Calculated properties

thermal ALD of Ir on Ir(100) using IrF$_{6}$ and B$_{2}$H$_{6}$, doses: 10 Pa for 2 s then 100 Pa for 10 s, with 5 s purges | a mean-field microkinetic model on r2SCAN+rVV10//rev-vdW-DF2 (worse than guessing on published processes) (remark: this model missed its lab check; saturation is unsure, as dense layers rebuild the surface; no growth of Ir, with solid IrB favoured; that may be false, as this functional puts deposition too far uphill) | net areal density of Ir atoms added per cycle at 100 °C 0.00 atoms/nm²